Computed values

Zn₉Mn₃(PO₄)₈ (P-1, no. 2), (010)-oriented surface; r2SCAN+U; surface energy 0.6 J/m²
HoCoGe₃ (Cmmm, no. 65), (131)-oriented surface, no spin; r2SCAN; surface energy 1.2 J/m²
C-type gallium metaphosphate, (130)-oriented surface; r2SCAN (remark: perhaps lowered by a distortion); surface energy 1.2 J/m²
BaGa₂As₂O₇ (R32, no. 155), (0001)-oriented surface; r2SCAN; surface energy 0.7 J/m²
TmMn₆Al₆ (Imm2, no. 44), (130)-oriented surface; r2SCAN; surface energy 1.7 J/m²
NiGeF6 (R-3), (0001) surface; r2SCAN; surface energy 0.7 J/m²
V₅C₂ (P-1, no. 2), (111)-oriented surface; r2SCAN; surface energy 3.0 J/m²
schafarzikite-type CoSb₂O₄, (100)-oriented surface; r2SCAN; surface energy 0.4 J/m²
orthorhombic barium disilicide (Pnma, no. 62), (210)-oriented surface; r2SCAN; surface energy 0.5 J/m²
Ti2ZnIn (P4/mmm), (100) surface; r2SCAN; surface energy 1.6 J/m²
Sc₃CoGa₅ (Amm2, no. 38), (131)-oriented surface; r2SCAN; surface energy 1.4 J/m²
Mn₃FeS₆ (R-3, no. 148), (0001)-oriented surface; r2SCAN; surface energy 0.4 J/m²
CaGe(PO₄)₂ (C2/c, no. 15), (311)-oriented surface; r2SCAN; surface energy 0.7 J/m²
ZnAuGaS₃ (P1, no. 1), (001)-oriented surface; r2SCAN+rVV10; surface energy 0.5 J/m²
Lu3Cu4Si4 (Immm), (011) surface; r2SCAN; surface energy 1.7 J/m²
Hf₂Sb₃Te (Pnnm, no. 58), (100)-oriented surface; r2SCAN+rVV10; surface energy 0.8 J/m²
RhB (P63/mmc), (10-13) surface; r2SCAN; surface energy 2.1 J/m²
MgNiO₂ (P4/mmm, no. 123), (001)-oriented surface; r2SCAN+U; surface energy 1.1 J/m²
defect chalcopyrite HgGa2Te4 (I-4), (101) surface; r2SCAN+rVV10; surface energy 0.4 J/m²
Ca₆HfS₈ (Fm-3m, no. 225), (100)-oriented surface; r2SCAN; surface energy 0.5 J/m²
Ag₂HgSiSe₂S₂ (Pmn2₁, no. 31), (230)-oriented surface; r2SCAN (remark: perhaps lowered by a distortion); surface energy 0.2 J/m²
Ta₂Nb₃Mo₂ (I4mm, no. 107), (001)-oriented surface; r2SCAN; surface energy 2.6 J/m²
Ag2SnTe2S (Cmc21), (201) surface; r2SCAN+rVV10 (remark: perhaps lowered by a distortion); surface energy 0.4 J/m²
CuAlTeS (I2₁2₁2₁, no. 24), (102)-oriented surface; r2SCAN; surface energy 0.4 J/m²